Relaxed structures from a DFT study of these cases:
- rutile TiO2 with 1 B for Ti and 1 interstitial H in 16 formula units; lowest arrangement found, stress-free
- anatase TiO2 with 1 B for Ti and 1 interstitial H in 16 formula units; lowest arrangement found, stress-free

They can include metastable forms, forms that only their symmetry keeps from distorting, and reference structures, such as a clean host or a free molecule. Many lattices were held, and may come from another functional. Learned potentials proposed many of the starting structures, and made any amorphous part.

A crystal, started in the rutile structure (Ti15BHO32), loosely relaxed in PBEsol with the lattice free:
{"group": "Cm", "cell": {"a": 13.025, "b": 11.724, "c": 9.145, "beta": 134.57}, "sites": [["B", "2a", 0.2517, 0.5, 0.3651], ["H", "2a", 0.0433, 0, 0.6285], ["O", "2a", 0.0255, 0.5, 0.999], ["O", "2a", 0.0314, 0, 0.0051], ["O", "2a", 0.0363, 0.5, 0.511], ["O", "2a", 0.0446, 0, 0.5219], ["O", "2a", 0.2163, 0.5, 0.4773], ["O", "2a", 0.2222, 0.5, 0.9958], ["O", "2a", 0.2224, 0, 0.9965], ["O", "2a", 0.227, 0, 0.5008], ["O", "4b", 0.028, 0.2478, 0.4962], ["O", "4b", 0.0349, 0.251, 0.0153], ["O", "4b", 0.2249, 0.2522, 0.5007], ["O", "4b", 0.2336, 0.2556, 0.0185], ["O", "4b", 0.2699, 0.3954, 0.3128], ["O", "4b", 0.2805, 0.3749, 0.8045], ["O", "4b", 0.2808, 0.1284, 0.808], ["O", "4b", 0.2849, 0.1249, 0.3109], ["O", "4b", 0.4723, 0.1238, 0.198], ["O", "4b", 0.4738, 0.1278, 0.6974], ["O", "4b", 0.4773, 0.3785, 0.2007], ["O", "4b", 0.4894, 0.3602, 0.7178], ["Ti", "2a", 0.3709, 0.5, 0.997], ["Ti", "2a", 0.3718, 0, 0.4868], ["Ti", "2a", 0.3748, 0, 0.9971], ["Ti", "4b", 0.117, 0.3735, 0.9823], ["Ti", "4b", 0.124, 0.3717, 0.5051], ["Ti", "4b", 0.1284, 0.1243, 0.0078], ["Ti", "4b", 0.1308, 0.1265, 0.4939], ["Ti", "4b", 0.3786, 0.2472, 0.0063], ["Ti", "4b", 0.3818, 0.2658, 0.5086]]}

A crystal, started in the rutile structure (1 B, 1 H, 32 O and 15 Ti atoms), loosely relaxed in PBEsol with the lattice free:
49
Lattice="4.6176 4.5738 5.847 4.6317 4.5774 -5.8608 -4.6414 4.6011 -5.8498" pbc="T T T"
O 0.914 8.262 -10.227
O -1.38 7.772 -8.776
Ti -2.162 6.831 -7.266
Ti 2.278 6.809 -7.265
O 0.895 8.26 -7.333
O 3.213 7.811 -5.891
Ti 4.521 9.168 -5.908
O 1.48 10.506 -5.881
O 3.308 12.29 -5.908
Ti -4.558 4.579 -5.819
O -3.128 5.914 -5.827
O 1.39 6.003 -5.845
O -1.366 7.738 -5.811
Ti 0.099 9.203 -5.842
Ti -0.002 4.52 -5.657
O 1.037 3.603 -4.563
O 5.527 8.26 -4.453
O 3.751 5.468 -4.433
O 0.91 8.281 -4.372
O 3.777 10.05 -4.409
Ti 2.306 6.842 -4.332
Ti 2.311 11.48 -4.35
O -0.981 5.369 -4.142
O -1.408 3.359 -2.906
Ti 4.638 4.603 -2.912
B -1.142 4.723 -2.917
O 1.525 6.021 -2.934
O 6.029 5.973 -2.935
O 3.273 7.797 -2.935
Ti 0.002 9.194 -2.906
Ti 4.623 9.164 -2.903
O 1.436 10.57 -2.923
O 6.106 10.552 -2.942
H 0.366 3.264 -2.089
O -0.971 5.364 -1.685
Ti 2.3 6.836 -1.519
Ti 6.927 6.977 -1.455
O 0.913 8.279 -1.493
O 3.785 10.046 -1.466
O 0.964 3.544 -1.353
O 3.749 5.471 -1.443
O 5.552 8.256 -1.448
O 1.4 5.989 -0.017
O 3.223 7.794 0.021
Ti 2.303 6.817 1.394
Ti 2.24 2.372 1.467
O 3.757 5.514 1.451
O 3.206 3.221 2.918
O 3.751 5.517 4.39

A crystal, started in the rutile structure (Ti15BHO32), loosely relaxed in PBEsol with the lattice free:
{"group": "Cm", "cell": {"a": 13.038, "b": 11.737, "c": 9.186, "beta": 134.77}, "sites": [["B", "2a", 0.0007, 0.5, 0.8658], ["H", "2a", 0.178, 0.5, 0.8896], ["O", "2a", 0.2758, 0, 0.4981], ["O", "2a", 0.2808, 0.5, 0.5012], ["O", "2a", 0.2845, 0.5, 0.9959], ["O", "2a", 0.2846, 0, 0.0064], ["O", "2a", 0.4647, 0, 0.9754], ["O", "2a", 0.4741, 0.5, 0.4991], ["O", "2a", 0.4755, 0, 0.4997], ["O", "2a", 0.4818, 0.5, 0.0074], ["O", "4b", 0.0232, 0.3971, 0.8151], ["O", "4b", 0.0283, 0.1272, 0.303], ["O", "4b", 0.0293, 0.3741, 0.3013], ["O", "4b", 0.0334, 0.1248, 0.8099], ["O", "4b", 0.2211, 0.1234, 0.6944], ["O", "4b", 0.2256, 0.1273, 0.1966], ["O", "4b", 0.2271, 0.3777, 0.6953], ["O", "4b", 0.2379, 0.3565, 0.2189], ["O", "4b", 0.2769, 0.2529, 0.9926], ["O", "4b", 0.2856, 0.2472, 0.5151], ["O", "4b", 0.4726, 0.2472, 0.9947], ["O", "4b", 0.4845, 0.2447, 0.519], ["Ti", "2a", 0.1212, 0, 0.9834], ["Ti", "2a", 0.1279, 0, 0.4996], ["Ti", "2a", 0.1279, 0.5, 0.4997], ["Ti", "4b", 0.1323, 0.2644, 0.0081], ["Ti", "4b", 0.1369, 0.2505, 0.5147], ["Ti", "4b", 0.3688, 0.126, 0.4805], ["Ti", "4b", 0.3753, 0.1287, 0.0078], ["Ti", "4b", 0.3803, 0.3755, 0.5042], ["Ti", "4b", 0.3911, 0.3735, 0.0108]]}

A crystal, started in the rutile structure (1 B, 1 H, 32 O and 15 Ti atoms), relaxed in PBEsol with the lattice free:
49
Lattice="4.5626 4.6339 5.8398 4.5879 4.6337 -5.8593 -4.5776 4.6487 -5.8396" pbc="T T T"
O 0.915 8.353 -10.168
O -1.373 7.823 -8.737
Ti 2.247 6.953 -7.298
O 0.883 8.345 -7.305
Ti -2.204 6.892 -7.237
O 1.456 10.604 -5.886
O 1.367 6.031 -5.794
O -1.386 7.837 -5.827
O 3.136 7.868 -5.836
Ti 0.046 9.259 -5.783
O 3.254 12.427 -5.841
O -3.095 5.959 -5.749
Ti 0.049 4.626 -5.619
O 0.982 3.601 -4.536
O 3.656 5.511 -4.368
Ti 2.353 6.97 -4.414
O 0.893 8.374 -4.351
O 5.473 8.362 -4.424
O 3.677 10.109 -4.393
Ti 2.277 11.587 -4.319
O -0.763 5.63 -4.105
Ti 4.573 4.642 -2.907
B -0.108 5.79 -2.875
O 1.234 6.117 -2.883
O 5.942 6.058 -2.91
O 3.19 7.797 -2.9
Ti 4.553 9.282 -2.859
O 5.93 10.636 -2.918
O 1.38 10.68 -2.901
O -1.385 3.075 -2.848
H 0.165 3.3 -2.048
O -0.763 5.615 -1.652
O 0.846 3.53 -1.354
O 3.653 5.528 -1.446
Ti 2.354 6.955 -1.391
Ti 6.799 7.01 -1.426
O 0.907 8.382 -1.444
O 5.479 8.354 -1.424
O 3.672 10.119 -1.442
Ti 0.02 4.737 -0.005
O 1.375 6.022 0
O 3.146 7.883 0.044
Ti 0.005 9.204 0.019
O 3.683 5.529 1.448
Ti 2.187 2.364 1.494
Ti 2.327 6.989 1.57
O 3.173 3.243 2.948
Ti 4.548 4.645 2.969
O 3.675 5.511 4.452

A crystal, started in the rutile structure (1 B, 1 H, 32 O and 15 Ti atoms), relaxed in r2SCAN+rVV10 with the lattice free:
49
Lattice="4.56 4.6187 5.8596 4.5806 4.6185 -5.8755 -4.5792 4.6377 -5.8595" pbc="T T T"
O 0.897 8.325 -10.202
O -1.379 7.802 -8.764
Ti -2.193 6.862 -7.268
Ti 2.255 6.933 -7.328
O 0.871 8.319 -7.324
O 3.129 7.852 -5.853
O 1.451 10.57 -5.897
O 3.237 12.393 -5.857
O -3.097 5.94 -5.769
O 1.361 6.013 -5.809
O -1.389 7.812 -5.837
Ti 0.033 9.231 -5.812
Ti 0.051 4.608 -5.634
O 0.969 3.591 -4.526
O 3.648 5.497 -4.38
Ti 2.337 6.95 -4.427
O 0.884 8.347 -4.361
O 5.457 8.33 -4.433
O 3.672 10.085 -4.399
O -0.769 5.616 -4.111
O -1.404 3.084 -2.864
Ti 4.565 4.622 -2.915
B -0.11 5.759 -2.886
O 5.931 6.036 -2.914
O 1.23 6.082 -2.893
O 3.179 7.775 -2.906
Ti 4.549 9.249 -2.876
O 1.377 10.644 -2.903
O 5.926 10.595 -2.92
H 0.218 3.313 -2.062
O -0.766 5.599 -1.665
O 0.864 3.531 -1.356
O 3.646 5.511 -1.444
Ti 2.338 6.939 -1.397
Ti 6.787 6.987 -1.435
O 5.464 8.322 -1.416
O 0.895 8.35 -1.448
O 3.671 10.091 -1.441
Ti 0.009 4.721 -0.011
O 1.367 6.003 0.003
O 3.137 7.862 0.046
Ti -0.002 9.185 0.019
Ti 2.188 2.354 1.495
O 3.681 5.516 1.458
Ti 6.843 6.918 1.518
Ti 2.32 6.968 1.57
O 3.157 3.244 2.961
Ti 4.546 4.632 2.971
O 3.674 5.503 4.467

A crystal, started in the rutile structure (1 B, 1 H, 32 O and 15 Ti atoms), relaxed in LDA with the lattice free:
49
Lattice="4.5182 4.589 5.7975 4.5449 4.5907 -5.8197 -4.5317 4.6042 -5.7989" pbc="T T T"
O 0.914 8.273 -10.095
O -1.355 7.754 -8.673
O 0.881 8.264 -7.254
Ti -2.189 6.83 -7.199
Ti 2.237 6.881 -7.248
O 1.355 5.979 -5.754
O -1.369 7.766 -5.784
O 3.114 7.805 -5.795
Ti 0.039 9.168 -5.755
O 1.446 10.499 -5.841
O 3.231 12.306 -5.798
O -3.065 5.897 -5.711
Ti 0.044 4.585 -5.595
O 0.971 3.571 -4.497
Ti 2.326 6.909 -4.379
O 5.425 8.284 -4.394
O 3.64 10.016 -4.357
O 3.621 5.459 -4.342
O 0.89 8.289 -4.315
Ti 2.255 11.48 -4.303
O -0.761 5.58 -4.081
Ti 4.527 4.595 -2.886
B -0.108 5.728 -2.859
O 5.883 6 -2.89
O 1.227 6.05 -2.866
O 3.17 7.722 -2.878
O 5.88 10.538 -2.9
O 1.366 10.576 -2.879
O -1.348 3.051 -2.823
Ti 4.511 9.189 -2.848
H 0.132 3.268 -2.051
O -0.758 5.561 -1.641
O 0.826 3.492 -1.353
O 3.619 5.475 -1.431
Ti 2.317 6.893 -1.378
Ti 6.739 6.936 -1.422
O 0.903 8.294 -1.438
O 5.432 8.278 -1.408
O 3.637 10.026 -1.432
Ti 0.013 4.679 -0.006
O 1.365 5.965 0.005
O 3.12 7.816 0.042
Ti 0.007 9.123 0.023
O 3.648 5.478 1.438
Ti 2.177 2.334 1.48
Ti 2.311 6.926 1.557
O 3.146 3.211 2.928
Ti 4.508 4.601 2.94
O 3.636 5.46 4.424
